Compound, Symmetry, Functional, Result, lab value
tetragonal manganese monoxide, I-4m2, DFT (r2SCAN), crystallographic density D_x 4.62 g/cm³; crystal binding energy relative to isolated atoms 4.95 eV atom⁻¹, "MnO (Fm-3m): density = 5.44 g/cm³ (given as specific gravity); MnO (rock-salt, Fm-3m): cohesive energy = 4.75 eV per atom"
ZnTh(BO3)2, I-42d, DFT (r2SCAN), epitaxial strain on germanium (001) at the optimal symmetry-conserving lattice match 3.6 %, -
Sc2N, R-3m, DFT (r2SCAN), magnetic moment 0.00 Bohr magnetons per atom, -
hexagonal Sc2CBr, P63/mmc, DFT (r2SCAN), magnetic moment 0.10 Bohr magnetons per atom, -